Calculated properties

Calculations on random substitution of rhodium by bromine in Rh [No. 225] (5.8 per 100 lattice sites) with PBEsol yield a root-mean-square displacement of atoms from their ideal lattice positions of 0.08 Å and a largest principal lattice strain in any cell vs. the perfect crystal at the same volume (±2 points) of 0.1 %.
With optB86b-vdW on r2SCAN geometries, we obtain for germanium diffusing by the vacancy mechanism in V2N [No. 162] (on V's site, paired with a vacancy of V) (remark: not checked against measurements; the host rearranges differently round the pair and the lone vacancy) a solute–vacancy binding energy (positive = attractive) of 1.07 eV.
With HISS + transition-state theory with r2SCAN prefactors, we obtain for F at an interstitial site in amorphous In-Ga oxide (In:Ga = 1:5 at. ratio) (mean over sites) (remark: a learned potential made the glass; not checked against measurements; a lower hop is often missed; one hop doesn't show how mobile it is) a log10 of the lowest-barrier hop rate per second, charge -1, F moving to another site, at 100 °C of 0.3, a log10 of the lowest-barrier hop rate per second, charge -1, F moving to another site, at 250 °C of 3.9 and a log10 of the lowest-barrier hop rate per second, charge -1, F moving to another site, at 400 °C of 5.9.
Calculations on the B_{Si}–C_{Si} center in 3C-SiC (3C polytype, charge +1, Cs symmetry, atom: the defect's B, with 3 C as neighbours) with r2SCAN (remark: the structure may be metastable in r2SCAN) yield an on-site force constant along the stiffest axis (all other atoms fixed) of 22.9 eV/Å², an on-site IFC (intermediate axis, other atoms fixed) of 22.6 eV/Å² and an on-site force constant along the softest direction (all other atoms fixed) of 14.5 eV/Å².
Calculations on near-interface C_O plus H in an a-SiO2/a-InGaZnO4 stack (1.2 Å into the amorphous SiO2 from interface 1) with HISS (remark: one site in one model; includes a wider rearrangement of the stack; an unsure charge correction; the passivant doesn't stay bonded at the defect; not checked against measurements) yield a DFT reaction energy of passivation against H2 molecules, EF at mid-gap in amorphous InGaZnO4 (negative values exothermic) of -1.44 eV.
With RPBE//r2SCAN+rVV10, we obtain for the reaction Hf(CH3CN)2* + 4 F* → Hf vacancy + HfF4(CH3CN)2(g) at a top Hf atom (originally bonded to 6 F) on (100) surface of HfF4 (1.52 nm² cell) (remark: not checked against measurements; a state may be metastable) an energy cost of releasing the etch product from the surface into the gas phase of 0.84 eV.
Calculations on monolayer H-MoTe2 on a polar monolayer of α-In2Se3 (2×2 on √3×√3 cells, rotated by 30°, the polar layer strained to fit, the polar layer's dipole towards H-MoTe2, which lies on its fourfold side) with r2SCAN+rVV10 (remark: not checked against measurements) yield an electrostatic potential offset of the upper vacuum from the lower vacuum of 1.372 V.
With r2SCAN+rVV10, we obtain for the etch step (*Ge)(*Si)(*SiH)GeH + HF(g) → (*Ge)(*SiH)GeHF + *SiH (HF breaking the Ge-Si back bond) on hydrogen-passivated Si0.5Ge0.5(100)-2×1 surface with a single H bonded to every dimer atom (at the Ge that starts bonded to H at 1.54, Si at 2.40, Si at 2.46 and Ge at 2.44 Å, whose 2.40 Å bond breaks, 1.22 nm² cell) (remark: one random arrangement of the alloy) a change Δp in the outward component of the cell's electric dipole moment from the starting surface to the activated complex of -0.11 e Å, a Hirshfeld partial charge on the reacting silicon in the transition state of -0.04 e, a Hirshfeld partial charge on the reacting germanium in the transition state of 0.19 e, a Hirshfeld partial charge on the reacting fluorine in the transition state of -0.15 e, a Hirshfeld partial charge on the reacting hydrogen in the transition state of 0.04 e and a Δμz per cell (surface with adsorbed products − initial surface, z pointing out of the surface) of -0.18 e Å.
With r2SCAN, we obtain for Cl added to a threefold-coordinated Si atom (bonded to three C) near the 4H-SiC(0001)–Al2O3 interface (0.9 Å into the 4H-SiC from interface 1, the Si face, (0001), of 4H-SiC against Al2O3) (remark: one site in one model; the site was built around H, so may be tight; a lower structure may be missing; not checked against measurements) a passivation energy (negative if exothermic) relative to molecular Cl2, for EF at the 4H-SiC mid-gap of -1.48 eV and a passivation energy E_pass (HCl in, 1/2 H2 out, negative = exothermic) at midgap Fermi level of 4H-SiC of -0.51 eV.
Calculations on an O atom (bonded to 1 In, 1 Ga and 1 Zn at 1.83 to 2.13 Å) in amorphous In-Ga-Zn oxide (In:Ga:Zn = 5:1:3) (defect-free, quenched sample 5) with HSE06 on r2SCAN geometries (remark: such values missed their lab check; a learned potential made the glass) yield a ¹⁷O NMR quadrupolar coupling parameter C_Q of 4.56 MHz.
Calculations on the WO(NH2)3F + NH3 → WO(NH2)4 + HF TS (protolysis, gas phase) (singlet path) with ωB97X-D3(BJ) yield an absolute frequency of the imaginary mode of 72 1/cm and a sum of Hirshfeld charges on the atoms of the first reactant of -0.03 e.
Calculations on a Ga atom (neighbours O at 1.75, 1.79 and 1.83 Å; nearest metal Zn at 2.59 Å; 2.38 Å from the defect) at an O vacancy (charge +2; the missing O was bonded to 2 In and 1 Ga; nearest metals Ga at 2.4 Å, In at 2.4 Å, In at 2.4 Å, Zn at 3.0 Å and In at 3.6 Å) in a-InGaZnO (In:Ga:Zn = 1:2:1) with r2SCAN (remark: not checked against measurements; a learned potential made the glass; without the cell's charged background, about 0.2 eV higher per unit of positive charge; with the core hole its sign may differ) yield an initial-state contribution to the Ga 1s binding energy shift from the average over Ga atoms in the defect-free film of 1.18 eV and a Ga 1s binding energy shift without final-state effects, relative to the same atom in the absence of the defect of 1.28 eV.
Calculations on the metathesis reaction InF3 + SiH2I2 → InF2I + SiH2FI in the gas phase with CCSD(T)//ωB97X-D3(BJ) (remark: not checked against measurements) yield a ΔHr(T = 298 K) of -152.3 kJ/mol.
With RPBE on rescaled r2SCAN geometries, we obtain for the V_Co–P complex in CoSi [No. 198] (P next to 6 Co and 4 Si, one Si atom moved from its own site to a site of Co, including the vacancy's formation, P taken from P2 gas, removed Co referred to the pure element) (remark: not checked against measurements) a heat of solution without zero-point correction of 2.89 eV and a solution energy including r2SCAN zero-point energy of 2.93 eV.
With r2SCAN on r2SCAN+rVV10 geometries, we obtain for Re-doped 2H-MoTe2 (P63/mmc) with 3.12% of Mo sites substituted (4.1×10²⁰ cm⁻³) (bulk layered crystal, periodic array of neutral dopants, at the undoped r2SCAN+rVV10 lattice, site symmetry mm2, no spin-orbit coupling) (remark: not checked against measurements; another form is close in energy, and other methods may prefer it; other states lie between the host-like edges) a calculated doping-induced band gap change between the host-like band edges of 0.000 eV.
With HSE06, we obtain for the Sn_{Hf}–O_{i} center in baddeleyite-type HfO2 (charge +1, spin 1/2, about C1 symmetry, nucleus: O with 1 Sn at 2.05 Å and 2 Hf at 2.07 to 2.15 Å, 3.3 Å from the atom with the most spin) an a_iso(¹⁷O) of -3.98 MHz, an anisotropic part b of the ¹⁷O hyperfine interaction (A∥ = a_iso + 2b) of -2.18 MHz, a ¹⁷O nuclear quadrupole coupling e²Qq/h of -4.04 MHz, an asymmetry parameter of the electric-field-gradient (EFG) tensor of 0.56, a spin-up minus spin-down electron count in the atom's Voronoi cell of 0.011 electrons and a Ns↑ − Ns↓ in the atom's PAW sphere of 0.001 electrons.
Calculations on O on N's site next to a vacancy of N in BN [F-43m] (charge +1, spin 1/2, about Cs symmetry, nucleus: B with 4 N at 1.55 to 1.57 Å, 2.61 Å from the atom with the most spin, mean of 2 alike) with DD-PBE0 on HSE06 geometries (remark: this charge is never the stable one) yield an isotropic hyperfine parameter a for ¹¹B of 5.59 MHz, a ¹¹B anisotropic hyperfine constant b (A∥ = a + 2b) of 0.67 MHz, a CQ(¹¹B) of -0.14 MHz and a spin-up minus spin-down electron count in the atom's Voronoi cell of 0.004 electrons.
With ωB97M-V//ωB97X-D3(BJ), we obtain for gaseous CoOCl2 an energy of the sextet relative to the quartet of 21.6 kJ/mol.
With HSE06 on r2SCAN geometries, we obtain for a Ga atom (bonded to 5 O; 3.68 Å from the defect) at interstitial H (charge +1; as a hydroxyl; nearest metals Zn at 2.3 Å, Zn at 2.5 Å, Ga at 2.6 Å, Zn at 2.8 Å and Ga at 2.9 Å) in amorphous Ga-Zn oxide (Ga:Zn = 1:2) (remark: such values missed their lab check; a learned potential made the glass; includes a lasting rearrangement of the glass) a C_Q(⁷¹Ga) of -26.9 MHz.
Calculations on lithium diffusing by the vacancy mechanism in Ru2Al3 [No. 139] (on Ru's site, paired with a vacancy of Ru) with r2SCAN yield a transition-state lithium magnetic moment of 0 μ_B, a saddle-point relaxation volume of 6.9 Å^3, a closest Li-Al contact in the saddle-point configuration of 2.61 Å and a closest Li-Ru contact in the saddle-point configuration of 2.96 Å.
With r2SCAN+rVV10, we obtain for N_int inside the layer in free-standing InSe monolayer (remark: such values missed their lab check) a (+1/0) thermodynamic transition level above the valence band edge of 0.14 eV, a (+1/0) thermodynamic transition level below the conduction band edge of 1.93 eV, a (+1/0) transition level referenced to vacuum of -6.12 eV, a (0/−1) thermodynamic transition level above the valence band edge of 1.01 eV, a (0/−1) thermodynamic transition level below the conduction band edge of 1.06 eV and a (0/-1) transition level referenced to vacuum of -5.26 eV.
Calculations on migration of C atoms through the bulk tungsten lattice with PBEsol (remark: the same calculation in r2SCAN missed its lab check) yield an excess energy of C on a substitutional site over the most favorable C configuration there of 1.28 eV and a relative energy of interstitial C, referenced to the most stable C state there of 0.00 eV.
With DD-r2SCAN, we obtain for vanadium (V, which isn't a vacancy) on Al's site in alpha-Al2O3 [R-3c] (in its lowest form at each charge) (remark: not checked against measurements) a defect relaxation volume for q = 0 of 4.5 Å^3.
With r2SCAN, we obtain for a Ga atom (bonded to 4 O; 3.94 Å from the defect) at an O vacancy (charge +2; the missing O was bonded to 4 In; nearest metals In at 1.8 Å, In at 2.3 Å, In at 2.5 Å, In at 2.8 Å and Ga at 3.5 Å) in a-InGaO (In:Ga = 2:1) (remark: such values missed their lab check; a learned potential made the glass; includes a lasting rearrangement of the glass) a C_Q(⁷¹Ga) of 22.6 MHz and an EFG tensor asymmetry of 0.53.